Simulation summary

When F-precovered Ru(0001) (11.8 F per nm²) with adsorbed (CH3)3CNH2 (cell cross-section 1.02 nm^2) is calculated with RPBE//rev-vdW-DF2 (remark: the same calculation in rev-vdW-DF2 missed its lab check on clean surfaces), the E_ad (negative = bound) is -0.54 eV and the adsorption energy relative to that on the clean surface (positive = destabilized) is -0.23 eV.

When Zn(C2H5)F* on Pt(111) is calculated with RPBE//rev-vdW-DF2 (remark: the same calculation in rev-vdW-DF2 missed its lab check), the E_ad (negative = bound) is -0.19 eV and the formation energy referenced to solid Zn and gas-phase CH4, HF and H2 is 1.47 eV.

We ran RPBE-D3//r2SCAN+rVV10 on C2H4 on Ge(100)-(2×1) where every dimer carries one OH on one atom and one H on the other, the OH always on the same side of the row (adsorbed as the whole molecule, 0.78 per square nanometre) (remark: not checked against measurements; at best metastable, as a reacted form is lower in r2SCAN+rVV10) and found that its energy of adsorption, negative when adsorption is favorable is -0.32 eV.

We ran RPBE//rev-vdW-DF2 on NiI2 adsorbed on Al-terminated NiAl(100) (remark: the same calculation in rev-vdW-DF2 missed its lab check) and found that its E_ad (negative = bound) is -4.28 eV and its formation energy with Ni(s), HI(g) and H2(g) as reference states is -3.89 eV.

When SiH3CH3 on Si-terminated Mo3Si(110) with 11.1 C atoms per nm² preadsorbed (cell cross-section 1.35 nm^2) is calculated with optB88-vdW//rev-vdW-DF2 (remark: the same calculation in rev-vdW-DF2 missed its lab check on clean surfaces; the surface itself rearranges; the layer rearranges into a lower form than its reference; an adsorbed state may be short-lived; it may split as it lands; the layer has a lower arrangement that the search missed; may include a further rebuilding of the surface), the E_ad (negative = bound) is -0.47 eV.

When chd adsorbed on Mo(110) precovered with 2.3 (Cp) per nm² (1.75 nm² cell, chd: 1,3-cyclohexadiene) is calculated with RPBE//rev-vdW-DF2 (remark: the same calculation in rev-vdW-DF2 missed its lab check on clean surfaces), the E_ad (negative = bound) is 0.10 eV.

When EtOH adsorbed on diamond(111), with one H on each top C atom (adsorbed as the whole molecule, 1.14 per square nanometre) is calculated with r2SCAN+rVV10 (remark: not checked against measurements), the energy of adsorption, negative when adsorption is favorable is -0.25 eV.

We ran rev-vdW-DF2 on Mo((CH3)3CN)2(N(CH3)2)2 adsorbed on Si-terminated tetragonal MoSi2(112) precovered with 3.6 I per nm² (cell cross-section 1.65 nm^2) (remark: this method missed its lab check on clean surfaces) and found that its E_ad (negative = bound) is -2.63 eV.

We ran optB88-vdW//rev-vdW-DF2 on Ir(acac)(CO)2 adsorbed on Ir(111) precovered with 5.0 C2H5 per nm² (1.61 nm² cell, acac: acetylacetonate) (remark: the same calculation in rev-vdW-DF2 missed its lab check on clean surfaces) and found that its E_ad (negative = bound) is -1.41 eV and its adsorption energy relative to that on the clean surface (positive = destabilized) is 1.59 eV.

When Ni(CH2CHCH2)2(ads) on (Ni,Si)-terminated NiSi(111) (Si precoverage = 2.6 atoms/nm²) (cell cross-section 1.16 nm^2) is calculated with rev-vdW-DF2 (remark: this method missed its lab check on clean surfaces), the E_ad (negative = bound) is -1.78 eV and the adsorption energy relative to that on the clean surface (positive = destabilized) is 1.42 eV.

We ran rev-vdW-DF2 on CH3(ads) on (Al,Co)-terminated CoAl(110) with preadsorbed Al (14.3 nm⁻²) (cell cross-section 0.91 nm^2) (remark: this method missed its lab check on clean surfaces) and found that its E_ad (negative = bound) is -2.70 eV and its adsorption energy relative to that on the clean surface (positive = destabilized) is -0.40 eV.

We ran r2SCAN+rVV10 on Ti(NMe2)4 adsorbed on a free monolayer of WS2 (adsorbed as the whole molecule, 0.72 per square nanometre) (remark: not checked against measurements) and found that its energy of adsorption, negative when adsorption is favorable is -0.68 eV.

When dicobalt hexacarbonyl tert-butylacetylene adsorbed on bare hexagonal La2O3(0001) (adsorbed as the whole molecule, 0.83 per square nanometre) is calculated with ωB97M-V//r2SCAN+rVV10 (remark: not checked against measurements), the energy of adsorption, negative when adsorption is favorable is -1.43 eV.

We ran ωB97M-V//r2SCAN+rVV10 on SiHCl3 adsorbed on bare β-Si3N4(0001) (coverage 0.67 per nm², intact) (remark: not checked against measurements; the surface is metastable, as it has a lower form; at best metastable, as a reacted form is lower in r2SCAN+rVV10) and found that its energy of adsorption, negative when adsorption is favorable is -3.29 eV.

When Cu(acac)2 adsorbed on Al-terminated θ-CuAl2(001) precovered with 2.7 C2H5 per nm² (1.83 nm² cell, acac: acetylacetonate) is calculated with RPBE//rev-vdW-DF2 (remark: the same calculation in rev-vdW-DF2 missed its lab check on clean surfaces; the surface itself rearranges; it may split as it lands), the E_ad (negative = bound) is -1.36 eV.

We ran r2SCAN+rVV10//rev-vdW-DF2 on adsorbed SiH3N(CH3)2 on the silicon-terminated (10-12) surface of NbSi2 already bearing 7.8 CH3 per square nanometer (cell cross-section 1.53 nm^2) (remark: the same calculation in rev-vdW-DF2 missed its lab check on clean surfaces; the surface itself rearranges; may include a further rebuilding of the surface) and found that its E_ad (negative = bound) is -0.37 eV.

We ran ωB97M-V//r2SCAN+rVV10 on AsH3 on hydroxylated w-ZnO(0001) with 5.6 bridge-bonded OH per nm² (adsorbed as the whole molecule, 0.92 per square nanometre) (remark: not checked against measurements; the slab has an unscreened polarization field) and found that its energy of adsorption, negative when adsorption is favorable is -0.42 eV.

We ran r2SCAN+rVV10//rev-vdW-DF2 on HI adsorbed on the I-precovered (6.0 nm⁻²), Co/Si-terminated CoSi(100) surface (cell cross-section 1.17 nm^2) (remark: the same calculation in rev-vdW-DF2 missed its lab check on clean surfaces; the slab's lower magnetic state isn't used) and found that its E_ad (negative = bound) is -0.37 eV.

When NH3* on CsCl-structured RuSi(110), Ru/Si-terminated, precovered with 10.3 Si nm⁻² (cell cross-section 0.97 nm^2) is calculated with optB88-vdW//rev-vdW-DF2 (remark: the same calculation in rev-vdW-DF2 missed its lab check on clean surfaces), the E_ad (negative = bound) is -0.82 eV and the adsorption energy relative to that on the clean surface (positive = destabilized) is 0.15 eV.

When acetylacetone (enol) adsorbed on hydroxylated α-Al2O3(0001), with 5.1 terminal OH and 5.1 bridging OH per nm² (coverage 0.73 per nm², intact) is calculated with HSE06-D3//r2SCAN+rVV10 (remark: not checked against measurements; a bond of the surface opens), the energy of adsorption, negative when adsorption is favorable is -1.45 eV.

We ran RPBE-D3//r2SCAN+rVV10 on BCl3/GaN(10-10)-(OH,H) with one OH on every top Ga and one H on every top N (adsorbed as the whole molecule, 1.01 per square nanometre) (remark: not checked against measurements; at best metastable, as a reacted form is lower in r2SCAN+rVV10; a bond of the surface opens) and found that its energy of adsorption, negative when adsorption is favorable is -1.35 eV.

When Al(CH3CH(CH2)CH3)2(acac) adsorbed on Al/Cu-terminated η2-CuAl(001) (axes b < c < a) (acac: acetylacetonate) is calculated with RPBE//rev-vdW-DF2 (remark: the same calculation in rev-vdW-DF2 missed its lab check), the E_ad (negative = bound) is -0.16 eV and the formation energy referenced to solid Al and gas-phase CH4, H2O and H2 is 10.76 eV.

When H2O2 adsorbed on bare GaAs(110) (coverage 0.74 per nm², intact) is calculated with ωB97M-V//r2SCAN+rVV10 (remark: the same calculation in r2SCAN+rVV10 missed its lab check; at best metastable, as a reacted form is lower in r2SCAN+rVV10), the energy of adsorption, negative when adsorption is favorable is -0.85 eV.

When N2 adsorbed on aminated monoclinic HfO2(001), with 3.8 bridging NH2 and 3.8 bridging OH per nm² (adsorbed as the whole molecule, 0.95 per square nanometre) is calculated with rev-vdW-DF2//r2SCAN+rVV10 (remark: not checked against measurements; the surface is metastable, as it has a lower form), the energy of adsorption, negative when adsorption is favorable is -0.16 eV.